Q: What does r2SCAN+rVV10 give for Cl2 adsorbed on fluorinated anatase TiO2(101), with 5.2 terminal F and 5.2 bridging F per nm² (coverage 0.86 per nm², intact)?
A: The shortest nonbonded distance from adsorbate Cl to surface Ti is 4.04 Å and the largest change in Cl-Cl bond length on adsorption is 0.001 Å.